{"compound": "tetragonal HfO2:C (P42/nmc, C at 6.25% of cations)", "system": "stress-free, one quasi-random Hf30C2O64 cell", "method": "r²SCAN+rVV10", "remark": "this method missed its lab check; the tetragonal cell is distorted, and is tetragonal only on average", "energy difference from the polar Pca2_1 phase, E − E(Pca2_1) [meV per formula unit]": 24.3}
{"compound": "polar orthorhombic (Pca21) Hf0.5Zr0.5O2 with Sc on 6.25% of the cation sites and compensating vacancies on 1.56% of the O sites", "system": "clamped to the polar phase's (001) plane at +3% biaxial strain, in its own lowest orientation, one quasi-random Hf15Zr15Sc2O63 cell", "method": "r²SCAN+rVV10", "Q_Bader(Sc), mean [e]": 2.12, "Q_Bader(Hf), mean [e]": 2.73, "Q_Bader(Zr), mean [e]": 2.69, "Q_Bader(O), mean [e]": -1.36}
{"compound": "cubic AlNbRu2", "space_group": "Fm-3m, #225", "system": "r2SCAN structure", "method": "r²SCAN with spin–orbit coupling + Boltzmann transport with a constant mean free path", "remark": "the same calculation in r2SCAN missed its lab check; its Fermi surface is small, so slight doping could change this greatly; it has a gap, or nearly one, in some functional, so may be no metal", "ordinary Hall coefficient R0 in the weak-field limit at 295 K (negative for electron-like carriers) [×10⁻¹⁰ m³/C]": -19.9}
{"compound": "alpha-quartz O2Si", "space_group": "P3_221, #154", "system": "Cu substitutional on Si (CuSi), charge +1, spin 2, about C2 symmetry, nucleus: Si with 4 O at 1.60 to 1.65 Å, 3.08 Å from the atom with the most spin, mean of 2 alike", "method": "DD-PBE0 on HSE06 geometries", "remark": "a lower, rearranged state exists", "net unpaired spin inside the atomic Voronoi polyhedron [electrons]": -0.002}
{"compound": "electron-attachment-induced cleavage of vapor-phase SiClBrI into neutral SiBrI and the atomic chlorine anion", "method": "CCSD(T)//ωB97X-D3(BJ)", "remark": "not checked against measurements", "thermochemical threshold at 0 K [eV]": -0.68}
{"compound": "hexagonal WAl5", "space_group": "P6_322, no. 182", "system": "Cl substituting for Al, Al 2d site", "method": "RPBE + defect scattering theory", "remark": "not checked against measurements; only the initial slope, as a whole at.% may add far less", "direction-averaged residual resistivity per atomic percent in the dilute limit [μΩ cm per at.%]": 57.6}
{"compound": "gaseous Cu(dmp)2", "system": "dmp: 3-dimethylaminopropyl", "method": "PBE0-D3(BJ)", "r(Cu-C) between the central atom and the ligand [Å]": 1.992, "r(Cu-N) between the central atom and the ligand [Å]": 2.196, "IAO partial charge of the central Cu atom [e]": 0.97, "Bader partial charge on the Cu centre [e]": 0.78}
{"compound": "reaction Ru(chd)* → Ru(cyclo[CH2CHCHCHCHCH])* + H* on Ru(10-11)", "system": "chd: 1,3-cyclohexadiene", "method": "harmonic transition-state theory on RPBE//rev-vdW-DF2", "remark": "the barrier may be too low, as DFT didn't follow the whole path", "200 °C forward rate constant, log10(k/s⁻¹)": 11.5, "300 °C forward rate constant, log10(k/s⁻¹)": 11.9, "400 °C forward rate constant, log10(k/s⁻¹)": 12.2, "log10(k_rev/s⁻¹) at 300 °C, per site at unit coverages": 7.8}
{"compound": "a-InGaZnO4 (cooling rate 270 K/ps)", "system": "In atom (bonded to 5 O; 2.82 Å from the defect) at interstitial H (charge -1; as a hydroxyl; nearest metals Ga at 2.4 Å, In at 2.5 Å, Zn at 2.5 Å, In at 2.8 Å and In at 2.8 Å)", "method": "r2SCAN", "remark": "not checked against measurements; a learned potential made the glass; metals trap two of the electrons, and in HSE06 such forms are almost never as stable as charge +1; includes a lasting rearrangement of the glass; without the cell's charged background, about 0.2 eV higher per unit of positive charge; with the core hole its sign may differ", "initial-state In 1s binding energy relative to the average for indium in the defect-free film [eV]": -0.15, "initial-state In 1s core-level binding energy shift relative to the same atom in the defect-free structure [eV]": -0.19}
{"compound": "atomic N adlayer on Al-terminated NiAl(100)", "system": "1.0 nm² cell", "method": "harmonic free energies on rev-vdW-DF2", "remark": "not checked against measurements; rough, and ignores reactions; a lower bound, as no denser layer was counted", "θeq at 200 °C and 10 Pa N2 [per nm²]": 12.1, "θeq at 300 °C and 10 Pa N2 [per nm²]": 12.1, "θeq at 400 °C and 10 Pa N2 [per nm²]": 12.1}
{"compound": "Ru-for-Mo substitution in a freestanding 2H-phase MoTe2 monolayer", "method": "HSE06", "remark": "such values missed their lab check", "charge-state transition level (-/0) referenced to the VBM [eV]": 1.16, "charge-state transition level (-/0) under the CBM [eV]": 0.41, "vacuum-referenced (0/-1) charge transition level [eV]": -4.06}
{"compound": "4H-polytype SiC, (0001) surface with bilayer steps, remaining dangling bonds terminated by H", "system": "reaction SiH3* + H* → SiH2* + H2(g) (elimination from an adsorbed fragment; the group's H leaves with the other site's H, and its Si atom bonds to that site) at two neighbouring atoms of a step's edge (C-SiH3 and C-H), 2.62 nm² cell", "method": "r²SCAN+rVV10", "Si-C bond length of the newly formed bond in the product [Å]": 1.98}